First-principles data

amorphous InGaZnO4 of low density (5.53 g/cm³), O atom (of a hydroxyl; neighbours Zn at 1.91 Å (which has 4 O), Zn at 1.97 Å (3 O); H at 1.002 Å; 1.0 Å from the defect) at interstitial H (charge -1; as a hydroxyl; nearest metals Zn at 2.4 Å, Zn at 2.5 Å, Zn at 2.7 Å, In at 3.2 Å and Ga at 3.3 Å) / r²SCAN ΔSCF (remark: a learned potential made the glass; it may ionize in a larger cell; metals trap two of the electrons, and in HSE06 such forms are almost never as stable as charge +1; includes a lasting rearrangement of the glass; without the cell's charged background, about 0.2 eV higher per unit of positive charge) / O 1s BE shift vs. mean O BE of the defect-free film 0.43 eV
α-quartz SiO2 in P3221, Ge on Si's site next to P on Si's site, charge +1, atom: O with 1 P at 1.53 Å and 1 Ge at 1.80 Å, 1.5 Å from the defect / HSE06 ΔSCF on r²SCAN geometries (remark: such values missed their lab check) / binding-energy shift of the O 1s photoemission peak from its position in the defect-free material 2.20 eV
amorphous In-Ga-Zn-O (In:Ga:Zn = 4:1:1), O atom (neighbours In at 2.10 Å (which has 5 O), In at 2.17 Å (6 O), In at 2.18 Å (4 O), In at 2.42 Å (6 O); 2.59 Å from the defect) at interstitial H (charge -1; as H on metal; nearest metals In at 1.9 Å, In at 2.0 Å, Ga at 2.8 Å, In at 3.0 Å and In at 3.1 Å) / LAK ΔSCF on r²SCAN geometries (remark: not checked against measurements; a learned potential made the glass; usually not the lowest form at this charge; without the cell's charged background, about 0.2 eV higher per unit of positive charge) / O 1s BE shift vs. mean O BE of the defect-free film -0.60 eV
a-In-Zn-O (cation ratio In:Zn = 1:3), O atom (neighbours Zn at 1.94 Å (which has 5 O), Zn at 1.99 Å (4 O), Zn at 2.00 Å (4 O), Zn at 2.01 Å (4 O)), pristine structure from quench run 3 / LAK ΔSCF on r²SCAN geometries (remark: not checked against measurements; a learned potential made the glass) / O 1s BE shift vs. mean O BE of the defect-free film 0.39 eV
α-alumina, fluorine-for-oxygen substitution, charge -1, atom: O with 3 Al at 1.81 to 1.85 Å and 1 F at 2.23 Å, 2.2 Å from the defect / HSE06 ΔSCF on r²SCAN geometries (remark: such values missed their lab check) / binding-energy shift of the O 1s photoemission peak from its position in the defect-free material -1.20 eV
clean Cu(111), O atom (in OH; bonded to H, and to 2 Cu of the surface) of reacted H2O2 (split into 2 × OH (on Cu)), coverage 1.14 × 10¹⁴ cm⁻² / r²SCAN ΔSCF on r²SCAN+rVV10 geometries (remark: not checked against measurements; other products may be lower) / O 1s core-level shift (CLS) referenced to gas-phase H2O2 (O bonded to H and O) after addition of the adsorbate-free substrate's work function -5.49 eV / initial-state part of the O 1s shift (relative to O bonded to H and O in gaseous H2O2, after adding the adsorbate-free surface's work function) -1.07 eV / final-state (screening) part of the O 1s shift (relative to O bonded to H and O in gaseous H2O2, after adding the adsorbate-free surface's work function) -4.42 eV
amorphous In-Ga-Zn-O (In:Ga:Zn = 1:3:2), O atom (neighbours Ga at 1.87 Å (which has 4 O), Ga at 1.92 Å (3 O), In at 2.09 Å (5 O); 2.3 Å from the defect) at an O vacancy (charge 0; the missing O was bonded to 1 In, 1 Ga and 1 Zn; nearest metals Ga at 1.4 Å, Zn at 1.6 Å, In at 2.4 Å, Ga at 3.1 Å and In at 3.4 Å) / LAK ΔSCF on r²SCAN geometries (remark: not checked against measurements; a learned potential made the glass) / O 1s BE shift vs. mean O BE of the defect-free film -0.14 eV
SiO2 on Si(001) (model 4), O atom (bonded to 2 Si at 1.62 Å with an angle of 125°; 7.5 Å into the amorphous SiO2 from the interface) in a stack / r²SCAN ΔSCF on HSE06 geometries (remark: atoms' shifts narrowly missed their lab check; one small model of the interface) / O 1s binding energy shift relative to the average inside the amorphous SiO2 -0.01 eV
amorphous In-Ga-Zn oxide (In:Ga:Zn = 5:1:3), O atom (neighbours Zn at 2.07 Å (which has 4 O), In at 2.09 Å (6 O), In at 2.11 Å (6 O), In at 2.20 Å (5 O); 2.5 Å from the defect) at interstitial H (charge -1; as H on metal; nearest metals Zn at 1.7 Å, In at 2.0 Å, In at 3.0 Å, Zn at 3.1 Å and In at 3.5 Å) / r²SCAN ΔSCF (remark: not checked against measurements; a learned potential made the glass; usually not the lowest form at this charge; without the cell's charged background, about 0.2 eV higher per unit of positive charge) / O 1s BE shift vs. mean O BE of the defect-free film -0.64 eV
a-Ga2O3, O atom (of a hydroxyl; neighbours Ga at 2.01 Å (which has 5 O), Ga at 2.07 Å (5 O); H at 0.974 Å; 0.97 Å from the defect) at interstitial H (charge +1; as a hydroxyl; nearest metals Ga at 2.5 Å, Ga at 2.6 Å, Ga at 2.6 Å, Ga at 3.2 Å and Ga at 3.3 Å) / HSE06 ΔSCF on r²SCAN geometries (remark: a learned potential made the glass; without the cell's charged background, about 0.2 eV higher per unit of positive charge) / O 1s BE shift vs. mean O BE of the defect-free film 1.19 eV
amorphous SiO2 with a monoclinic HfO2(001) overlayer, O atom (bonded to 1 Si at 1.59 Å and 1 Hf at 2.01 Å with an angle of 146°; 1.3 Å into the amorphous SiO2 from the interface) in a stack / r²SCAN ΔSCF on HSE06 geometries (remark: atoms' shifts narrowly missed their lab check; one small model of the interface; includes this model's interface dipole) / O 1s core-level shift relative to the mean binding energy inside the monoclinic HfO2 -0.02 eV
hydroxylated monoclinic HfO2(-111), with 2.3 terminal OH and 2.3 bridging OH per nm², O atom (bonded to C, and to Hf of the surface) of intact adsorbed acetone, coverage 0.76 per nm² / r²SCAN ΔSCF on r²SCAN+rVV10 geometries (remark: not checked against measurements; a bond of the surface opens) / core-level O 1s binding-energy shift (relative to O bonded to C in gaseous acetone) -1.76 eV / initial-state part of the O 1s shift (relative to O bonded to C in gaseous acetone) 0.09 eV / final-state (screening) part of the O 1s shift (relative to O bonded to C in gaseous acetone) -1.85 eV
a-In-Ga-O (cation ratio In:Ga = 1:2), O atom (neighbours Ga at 1.84 Å (which has 4 O), Ga at 1.86 Å (5 O), In at 2.40 Å (6 O); 2.36 Å from the defect) at interstitial H (charge -1; as H on metal; nearest metals Ga at 1.5 Å, Ga at 2.2 Å, Ga at 2.8 Å, Ga at 3.1 Å and Ga at 3.7 Å) / r²SCAN ΔSCF (remark: not checked against measurements; a learned potential made the glass; usually not the lowest form at this charge; includes a lasting rearrangement of the glass; without the cell's charged background, about 0.2 eV higher per unit of positive charge) / O 1s BE shift vs. mean O BE of the defect-free film -0.47 eV